{"compound": "alpha-SrCN₂", "space_group": "Pnma, orthorhombic", "system": "substitutional As on the N site (site 1 of 2), 1 in 16", "method": "HSE06", "calculated widest gap near the Fermi level [eV]": 3.890, "calculated gap between filled and empty levels [eV]": 3.890}
{"compound": "BiGaCdTe", "space_group": "Cm, monoclinic", "method": "r2SCAN", "density of states within about 0.4 eV of the Fermi level [states/eV per atom]": 0.057, "shear modulus (Hill average) [GPa]": 19.08, "Young's modulus (Hill average) [GPa]": 49.54, "Poisson's ratio (Hill average)": 0.298, "longitudinal speed of sound in a polycrystal [km/s]": 3.217, "transverse speed of sound in a polycrystal [km/s]": 1.725}
{"compound": "Ti3Pd4In2", "space_group": "P-3m1", "system": "(10-10) surface, 11.5 Å film", "method": "HSE06", "calculated band gap [eV]": 0.00}
{"compound": "B₄PAs₂Sb", "space_group": "R3m, rhombohedral", "system": "neutral As vacancy defect (site 1 of 2), 32-atom cell", "method": "PBEsol+SOC", "net spin moment of the cell [μB]": 0.998, "largest orbital moment on one atom, in size [μB]": 0.000}
{"compound": "chalcopyrite GaAgS₂", "space_group": "I4̄2d, tetragonal", "system": "substitutional Nb on the Ag site, 1 in 8", "method": "r2SCAN", "remark": "doubtful", "substitution energy [eV]": 2.14}
{"compound": "PuH₃", "space_group": "P6₃/mmc, hexagonal", "method": "r2SCAN", "remark": "not the ground state", "density of states within about 0.4 eV of the Fermi level [states/eV per atom]": 0.329, "spin polarisation near the Fermi level [%]": 95.94, "largest spin moment on one atom [μB]": 4.918}
{"compound": "(110) Ni₂PdSc₃ surface", "space_group": "P4/mmm, tetragonal", "system": "8.9 Å film", "method": "PBEsol", "surface energy [J/m2]": 1.40}
{"compound": "NbHg₂F₆", "space_group": "P3̄1m, trigonal", "system": "neutral F vacancy defect, 27-atom cell", "method": "HSE12s", "density of states within about 0.4 eV of the Fermi level [states/eV per atom]": 0.029}
{"compound": "GaPd₁₄Mn", "space_group": "P4/mmm, tetragonal", "system": "neutral Pd vacancy defect (site 4 of 5), 32-atom cell", "method": "PBEsol", "density of states within about 0.4 eV of the Fermi level [states/eV per atom]": 1.178, "spin polarisation near the Fermi level [%]": 5.54, "largest spin moment on one atom [μB]": 3.910}
{"compound": "Mg2BrI3", "space_group": "Pm", "system": "neutral I vacancy (site 1 of 3), 24-atom cell", "method": "r2SCAN+D3(BJ)", "calculated widest gap near the Fermi level [eV]": 2.054, "calculated gap between filled and empty levels [eV]": 1.088}
{"compound": "Mo₆VNb", "space_group": "P4/mmm, tetragonal", "system": "substitutional Ti on the Mo site (site 2 of 3), 1 in 24", "method": "HSE06", "density of states within about 0.4 eV of the Fermi level [states/eV per atom]": 0.457}
{"compound": "(101) Co₅Hf₄Y surface", "space_group": "P4/mmm, tetragonal", "system": "9.2 Å film", "method": "PBEsol", "magnetic moment [μB/atom]": 0.20}
{"compound": "(110) Co₄IrFe surface", "space_group": "Pmmm, orthorhombic", "system": "4.1 Å film", "method": "r2SCAN", "remark": "not the ground state", "density of states within about 0.2 eV of the Fermi level [states/eV per atom]": 0.985, "spin polarisation near the Fermi level [%]": -49.02, "largest spin moment on one atom [μB]": 2.991}
{"compound": "(100) Hg₄CdSSe₄ surface", "space_group": "I4̄m2, tetragonal", "system": "6.4 Å film", "method": "HISS", "calculated band gap [eV]": 1.84}
{"compound": "SnIr₂Sc₃", "space_group": "P4/mmm, tetragonal", "system": "neutral Ir vacancy defect, 24-atom cell", "method": "r2SCAN", "mean outward shift of the defect site's first shell of neighbours [Å]": -0.004, "largest shift of a host atom [Å]": 0.092}
{"compound": "La2YRh4Sb3", "space_group": "P-4m2", "system": "neutral Y-on-Rh antisite (site 2 of 3), 30-atom cell", "method": "r2SCAN", "mean outward shift of the defect site's first shell of neighbours [Å]": 0.216, "largest shift of a host atom [Å]": 0.246}
{"compound": "Ba2Pd6GeAs", "space_group": "R-3m", "system": "(11-20) surface, 6.7 Å film", "method": "r2SCAN", "surface energy [J/m2]": 0.91}
{"compound": "Au₄Pd₂Ca", "space_group": "I4/mmm, tetragonal", "system": "substitutional Cd on the Pd site, 1 in 8", "method": "OFR2", "remark": "doubtful: it includes the strain energy of another functional's geometry", "substitution energy [eV]": -0.41}
{"compound": "RhMnHf₂", "space_group": "P4/mmm, tetragonal", "system": "neutral Mn-on-Rh antisite defect, 32-atom cell, from the pure elements", "method": "r2SCAN+rVV10", "formation energy [eV]": 2.27}
{"compound": "Hg₅MgSeTe₅", "space_group": "P1, triclinic", "system": "neutral Hg vacancy defect (site 1 of 5), 36-atom cell", "method": "HSE06", "calculated widest gap near the Fermi level [eV]": 0.342, "calculated gap between filled and empty levels [eV]": 0.000}
{"compound": "Al₅Ni₄Ru", "space_group": "P4/mmm, tetragonal", "system": "substitutional Ga on the Al site (site 3 of 3), 1 in 20", "method": "HSE06", "substitution energy [eV]": 0.53}
{"compound": "(112̄0) CrLiCs₂Br₆ surface", "space_group": "P3̄m1, trigonal", "system": "11.2 Å film", "method": "PBEsol", "largest spin moment on one atom [μB]": 2.744}
{"compound": "ZnAu₄Ge", "space_group": "Fddd, orthorhombic", "system": "neutral Au-on-Zn antisite defect, 36-atom cell, from the pure elements", "method": "HSE06", "remark": "doubtful: it includes the strain energy of another functional's geometry", "formation energy [eV]": 0.69}
{"compound": "PdSr₃Ba", "space_group": "Pm3̄m, cubic", "system": "substitutional Ag on the Pd site, 25% Ag", "method": "HISS", "density of states within about 0.4 eV of the Fermi level [states/eV per atom]": 0.732}